amorphous In-Ga oxide (In:Ga = 3:1), O atom (of a hydroxyl; neighbours Ga at 2.05 Å (which has 6 O), In at 2.15 Å (6 O); H at 0.973 Å; 0.97 Å from the defect) at interstitial H (charge +1; as a hydroxyl; nearest metals Ga at 2.2 Å, In at 2.6 Å, In at 3.0 Å, Ga at 3.1 Å and In at 3.2 Å) by r2SCAN with a full core hole (remark: such values missed their lab check; a learned potential made the glass) => shift of the onset of the O K-edge absorption (relative to the same atom without the defect) 2.15 eV, shift of the centroid of the O K-edge absorption (relative to the same atom without the defect) 0.96 eV
amorphous mixed oxide of indium, gallium and zinc in the atomic proportions 2:3:1, O atom (neighbours Zn at 1.92 Å (which has 4 O), Ga at 1.95 Å (4 O), In at 2.19 Å (5 O), In at 2.46 Å (6 O); 2.85 Å from the defect) at an O vacancy (charge 0; the missing O was bonded to 1 In and 2 Ga; nearest metals Ga at 1.6 Å, In at 1.7 Å, Ga at 2.2 Å, Zn at 2.9 Å and In at 3.1 Å) by r2SCAN with a full core hole (remark: such values missed their lab check; a learned potential made the glass) => shift of the onset of the O K-edge absorption (relative to the same atom without the defect) -0.09 eV, shift of the centroid of the O K-edge absorption (relative to the same atom without the defect) 0.06 eV
amorphous In-Ga-Zn oxide (In:Ga:Zn = 10:1:1), O atom (of a hydroxyl; neighbours In at 2.16 Å (which has 6 O), In at 2.22 Å (5 O), In at 2.46 Å (6 O); H at 0.970 Å; 0.97 Å from the defect) at interstitial H (charge +1; as a hydroxyl; nearest metals In at 2.5 Å, In at 2.6 Å, In at 2.6 Å, In at 2.8 Å and In at 3.1 Å) by r2SCAN with a full core hole (remark: such values missed their lab check; a learned potential made the glass; includes a lasting rearrangement of the glass) => shift of the onset of the O K-edge absorption (relative to the same atom without the defect) 1.67 eV, shift of the centroid of the O K-edge absorption (relative to the same atom without the defect) 0.77 eV
amorphous mixed oxide of indium, gallium and zinc in the atomic proportions 1:1:2, O atom (neighbours Ga at 1.92 Å (which has 4 O), Zn at 1.97 Å (4 O), Zn at 1.99 Å (4 O), Zn at 2.05 Å (4 O); 2.48 Å from the defect) at an O vacancy (charge +2; the missing O was bonded to 1 In and 3 Zn; nearest metals Zn at 2.0 Å, Zn at 2.0 Å, Zn at 2.3 Å, In at 2.4 Å and In at 3.3 Å) by r2SCAN with a full core hole (remark: such values missed their lab check; a learned potential made the glass; includes a lasting rearrangement of the glass) => shift of the onset of the O K-edge absorption (relative to the same atom without the defect) -0.10 eV, shift of the centroid of the O K-edge absorption (relative to the same atom without the defect) -0.21 eV